Calculated properties

[MEAM (force field)] Nb8Fe (Fmmm, orthorhombic), (0 0 1) facet, 13.6 Å thick: surface energy = 2.27 J m⁻²
[r2SCAN meta-GGA] Fe5Ge (P-3m1), (11-20) surface, 6.0 Å film: surface energy = 2.06 J m⁻²